DFT results

Crystal, Space group, System, Functional, Result
C₁₄H₁₂N₂S₄, P1̄, at p = 8 GPa, rVV10, longest distance from C to its first shell of neighbours 1.461 Å; change in volume -20.27 %
ZnCdGe2As4, P1, -, PET-OMat-S (machine-learned potential), energy of formation -0.11 eV/atom